First-principles data

amorphous In-Zn oxide (In:Zn = 1:5), Zn atom (bonded to 4 O; 3.90 Å from the defect) at an O vacancy holding one H (charge +1; as H on metal; the missing O was bonded to 4 Zn; nearest metals Zn at 1.9 Å, Zn at 2.0 Å, Zn at 2.1 Å, Zn at 2.1 Å and Zn at 3.5 Å); r2SCAN (remark: not checked against measurements; a learned potential made the glass; without the cell's charged background, about 0.2 eV higher per unit of positive charge; with the core hole its sign may differ); initial-state chemical shift of the Zn 1s binding energy from its mean in the defect-free film: -0.03 eV; change in the atom's initial-state Zn 1s binding energy on introducing the defect: -0.10 eV
gaseous SeMe(SH), name: methyl(sulfanyl)selenium; G0W0@ωB97X-D3(BJ)//ωB97X-D3(BJ); binding energy of occupied level 7 counted down from the HOMO, degenerate levels counted once: 19.9 eV
the reaction HCOOH* → COOH* + H* on Ir(111) precovered with 1.9 acac per nm², 1.61 nm² cell, acac: acetylacetonate; harmonic transition-state theory on optB88-vdW//rev-vdW-DF2 (remark: the same calculation in rev-vdW-DF2 missed its lab check on clean surfaces' barriers); log10 of the rate constant of the forward reaction in s⁻¹ at 200 °C: 6.1; log10 of the rate constant of the forward reaction in s⁻¹ at 300 °C: 7.0; log10 of the rate constant of the forward reaction in s⁻¹ at 400 °C: 7.6; log10 of the backward rate constant in site⁻¹ s⁻¹ at 300 °C and unit coverages: 0.5
interstitial Cl in amorphous In-Zn-O with an In/Zn atomic ratio of 2/1, at a site where it sits at charge -1 as a chloride ion, Cl bonded to Zn at 2.32 Å, Zn at 2.35 Å and In at 2.60 Å, EF at the CBM, referenced to ½Cl2; r2SCAN (remark: a learned potential made the glass; not checked against measurements; one site in one model; includes a lasting rearrangement of the glass); E_f (q = -1): -0.53 eV
amorphous In-Ga-Zn oxide (In:Ga:Zn = 2:1:1), O atom (bonded to 2 Ga and 2 Zn; 2.82 Å from the defect) at an O vacancy with one H 3.1 Å away (charge -1; as H on metal; the missing O was bonded to 1 Ga and 2 Zn; the metals nearest to the vacant site are Zn at 1.6 Å, Ga at 1.6 Å, Zn at 2.2 Å, Zn at 2.6 Å and In at 3.3 Å); HSE06 on r2SCAN geometries (remark: such values missed their lab check; a learned potential made the glass; the structure isn't a minimum in HSE06; it may ionize in a larger cell; metals trap two of the electrons, and in HSE06 such forms are almost never as stable as charge +1); oxygen-17 quadrupolar coupling C_Q: 2.10 MHz
otherwise H-covered diamond(001)-2×1, reaction C2H4(g) → C2H4* (addition to dangling bonds; one C atom bonds to each site) at the two atoms of one dimer (bare C and bare C), A = 1.01 nm² per surface cell; r2SCAN+rVV10; product r(C–C), min of 2 new bonds: 1.55 Å; product C-C bond distance (longer of the two bonds formed): 1.55 Å
H_i near the interfaces of Hf0.5Zr0.5O2 with a SiO2 interlayer on Si(001), 0.7 Å into amorphous SiO2 from interface 2 = first SiO2/Hf0.5Zr0.5O2 boundary, +1 state bonded to 1 O, -1 state bonded to 1 Hf; TASK (remark: one site in one model; shallow levels aren't counted; its depth differs with its charge); energetically favored charge state with EF at the VBM of silicon: 1 e; q at EF = E_CBM of Si: -1 e
amorphous Ga-Zn-O with Ga:Zn = 5:1, O atom (of a hydroxyl; neighbours Ga at 1.91 Å (which has 4 O), Zn at 1.98 Å (4 O), Zn at 2.24 Å (5 O); H at 1.005 Å; 1.01 Å from the defect) at an O vacancy holding two H (charge +2; as one H on metal and a hydroxyl; the missing O was bonded to 3 Ga; nearest metals Ga at 1.8 Å, Ga at 1.8 Å, Ga at 2.5 Å, Ga at 3.3 Å and Ga at 3.4 Å); HSE06 on r2SCAN geometries (remark: such values missed their lab check; a learned potential made the glass); oxygen-17 quadrupolar coupling C_Q: -3.41 MHz; EFG asymmetry parameter η: 0.84
gaseous LaCl2I, name: dichloroiodolanthanum; binary-encounter-Bethe (BEB) theory on G0W0 levels//ωB97X-D3(BJ) (remark: not checked against measurements); peak total electron-impact ionisation cross-section: 18.1 Å²; peak position of the electron-impact ionization cross section: 60 eV
8-formula-unit perovskite CaTiO3 cell containing 1 Sc in place of Ti and 1 H on interstitial sites, minimum-energy configuration among those sampled, fully optimized, P1 symmetry, a ≤ b ≤ c in pseudocubic notation, monodomain, clamped-cell response at 0 K; r2SCAN+rVV10 with PBEsol's Born charges and ε∞ (remark: this method missed its lab check; the cell is polar, so this may be a frozen ferroelectric's response; r2SCAN+rVV10 overestimates undoped CaTiO3's permittivity); ΔD/(ε0 ΔE) along b between E = ±1 MV/cm: 100; b-axis induced polarization at E = 1 MV/cm (stiffer bias polarity): 8.67 μC/cm2; energy storage density at 1 MV/cm along b, in the stiffer direction: 3.58 J/cm³; induced polarization ΔP at E = 1 MV/cm in the more polarizable sense of b: 8.86 μC/cm2; b-axis energy storage density (ESD) at 1 MV/cm in the softer sense: 3.69 J/cm³
wet-chemical oxidation of the germanium–silicon bond in Ge(SiH3)(OH)F–SiH3 (SiGe cluster model) by aqueous peracetic acid, 3 additional explicit water molecules, 1 M etchant, stepwise oxidation, alternative to the lowest pathway found; r2SCAN-D4/SMD//B3LYP-D4 (remark: this method missed its lab check; ωB97M-V's barriers for Ge and SiGe are far above those from measured etch rates); ΔG‡ at 25 °C (maximum rise in G from the reactants or any prior minimum): 67.3 kJ mol⁻¹
H2F3⁻-mediated Si–N bond breaking in the Si(OH)3-NHSi(OH)3 cluster model of silicon nitride in water, 3 additional explicit water molecules, 1 M etchant, associative mechanism; ωB97M-V/SMD//B3LYP-D4 (remark: this method missed its lab check); complexation free energy at 25 °C (reactant complex minus separated reactants): 5.8 kJ mol⁻¹; relative Gibbs energy of TS1 (Si-F bond forming and H transfer, 25 °C, separated reactants taken as zero): 37.4 kJ mol⁻¹; Gibbs free energy change for forming the intermediate adduct from the separated reactants at 25 °C: -17.4 kJ mol⁻¹; Gibbs free energy ΔG at 25 °C of the second transition state, in which the Si–N bond breaks and H is transferred, referenced to infinitely separated reactants: 1.2 kJ mol⁻¹; free energy of the product complex with respect to the isolated reactants at 25 °C: -52.8 kJ mol⁻¹
wurtzite AlN (space group P63mc), Li on Al's site next to a vacancy of N, charge 0, spin 1/2, about Cs symmetry, nucleus: Li with 3 N at 1.94 to 1.96 Å, part of the defect, 3.42 Å from the atom with the most spin; PBEsol on HSE06 geometries; ⁷Li Fermi contact coupling A_iso: 0.38 MHz; anisotropic ⁷Li hyperfine constant b (A∥ = a + 2b): 1.46 MHz; ⁷Li quadrupolar coupling constant CQ: -0.40 MHz; ∫(ρ↑ − ρ↓) dV over the atom's Voronoi cell: 0.074 electrons
bare Ru(10-10), recoil ejection of Ru from the surface, kick along the outward normal to the Ru atom, which has 8 Ru-Ru bonds to the surface and is outermost, 0.92 nm² cell at 0 K, one trajectory after a recoil of 8.388 eV; r2SCAN molecular dynamics; ΔE_pot(t = 14.47 fs): 1.04 eV; ΔE_pot(t = 26.91 fs): 2.22 eV; ΔE_pot(t = 43.72 fs): 3.68 eV; ΔE_pot(t = 63.71 fs): 5.07 eV; ΔE_pot(t = 84.07 fs): 6.14 eV; ΔE_pot(t = 114.57 fs): 7.02 eV
metathesis reaction AlH(CH3)2 + TiCl4 → AlH(CH3)Cl + Ti(CH3)Cl3 in the gas phase; PBE0-D3(BJ)//ωB97X-D3(BJ) (remark: not checked against measurements; DFT didn't confirm the whole path; the saddle lies below the separated products; a lower saddle may exist; part of the path wasn't followed, so the barrier may be higher); singlet TS enthalpy at 298 K with respect to the isolated reactants: -16.0 kJ mol⁻¹
gallium monoarsenide, vacancy-Si pair (v(Ga)–Si(As)), minimum-energy configuration at every charge state; HSE06 (remark: the pair may not be bound); variation in defect formation energy with Fermi level at the top of the valence band, charge state -3, isotropic volume change of -1.5%: -100 meV; variation in defect formation energy with Fermi level at the top of the valence band, charge state -3, isotropic volume change of +1.5%: 76 meV; formation energy relative to the unstrained crystal at -2% biaxial strain in the (001) plane, most stable orientation, defect charge -3, Fermi energy at the valence band edge: -442 meV; strain-induced shift in formation energy for the lowest-energy defect orientation, uniaxial stress along [110], -1% strain, q = -3, EF = E_VBM: -240 meV; strain-induced shift in formation energy for the lowest-energy defect orientation, uniaxial stress along [110], +1% strain, q = -3, EF = E_VBM: -93 meV